At the DFT (r2SCAN) level, the (131) face of Sc2SrO4 (Cmcm, no. 63) shows a surface energy of 1.11 J/m2.

At the DFT (r2SCAN) level, the (01-15) face of GaCo4Fe3 (R-3m, no. 166) shows a surface energy of 2.63 J/m2.

At the DFT (r2SCAN) level, the (10-10) face of ZnPdY (P-62m, no. 189) shows a surface energy of 1.30 J/m2.

At the r²SCAN+rVV10 level, the (101) face of TiSe3 (P21/m, no. 11) shows a surface energy of 0.33 J/m2.

At the DFT (r2SCAN) level, the (001) face of LiOH (P4/nmm, no. 129) shows a surface energy of 0.10 J/m2.

According to r²SCAN+rVV10, the (105) face of Os2ThSi2 (I4/mmm, no. 139) has a surface energy of 2.28 J/m2.

At the DFT (r2SCAN) level, the (110) face of Ga2Sr3O6 (I4/mmm, no. 139) shows a surface energy of 1.05 J/m2.

According to r²SCAN+rVV10, the (10-10) face of Ir2Rh7 (P-31m, no. 162) has a surface energy of 3.20 J/m2.

According to DFT (r2SCAN), the (10-12) surface of SrSiTeO6 (P312) (remark: may be polar) has a surface energy of 1.12 J/m2.

At the DFT (r2SCAN) level, the (100) face of OsZr5 (C2/m, no. 12) shows a surface energy of 1.55 J/m2.

According to r²SCAN+U, the (100) face of NiSiO3 (C2/c, no. 15) has a surface energy of 1.30 J/m2.

According to DFT (r2SCAN), the (101) face of Sn2Co2Sc (Pmmn, no. 59) has a surface energy of 1.25 J/m2.

At the DFT (r2SCAN) level, the (110) face of ZnTi3O (Pm-3m, no. 221) shows a surface energy of 1.94 J/m2.

At the r²SCAN+U level, the (100) face of Fe2O5Te (P21/c, no. 14) shows a surface energy of 0.67 J/m2.

At the DFT (r2SCAN) level, the (010) face of MnAg2SiSe4 (Pmn21, no. 31) shows a surface energy of 0.17 J/m2.

According to DFT (r2SCAN), the (111) face of Ru3Sr2O10 (C2, no. 5) (remark: may be polar) has a surface energy of 0.70 J/m2.

According to DFT-PBEsol, the (110) face of InCu4Ca (F-43m, no. 216) has a surface energy of 1.34 J/m2.

At the DFT (r2SCAN) level, the (100) face of Lu2BaO4 (Pnma, no. 62) shows a surface energy of 0.99 J/m2.

At the DFT (r2SCAN) level, the (110) face of La2Ca2O5 (Cmce, no. 64) (remark: may be polar) shows a surface energy of 1.11 J/m2.

At the r²SCAN+rVV10 level, the (001) face of TlTeS (P1, no. 1) shows a surface energy of 0.28 J/m2.

At the DFT (r2SCAN) level, the (111) face of zincospiroffite (Zn2Te3O8) shows a surface energy of 0.37 J/m2.

At the DFT (r2SCAN) level, the (301) face of ZnBaSb2 (Pnma, no. 62) shows a surface energy of 0.44 J/m2.

At the DFT (r2SCAN) level, the (110) face of NiSr8 (Fm-3m, no. 225) shows a surface energy of 0.37 J/m2.

According to DFT (r2SCAN), the (100) face of Ta2Ba5O10 (Cmc21, no. 36) has a surface energy of 0.69 J/m2.

At the r²SCAN+U level, the (111) surface of NiNb2O6 (Pbcn) shows a surface energy of 1.17 J/m2.

At the r²SCAN+rVV10 level, the (100) face of ZnHg2MgTe4 (I-4, no. 82) (remark: perhaps lowered by a distortion) shows a surface energy of 0.49 J/m2.

According to DFT (r2SCAN), the (100) face of AlPd2La2 (Immm, no. 71) has a surface energy of 0.98 J/m2.

According to DFT (r2SCAN), the (2-1-16) face of CeLi8O6 (R-3, no. 148) has a surface energy of 0.83 J/m2.

According to r²SCAN+rVV10, the (10-2) face of Pb2P2Se6 (P21/c, no. 14) has a surface energy of 0.28 J/m2.

At the DFT (r2SCAN) level, the (101) face of SnNa4O4 (P-1, no. 2) shows a surface energy of 0.60 J/m2.

At the DFT (r2SCAN) level, the (100) face of Pd8Te (I4/mmm, no. 139) shows a surface energy of 1.35 J/m2.

According to DFT (r2SCAN), the (11-20) face of Y6Ca2SrO12 (P-6, no. 174) has a surface energy of 1.07 J/m2.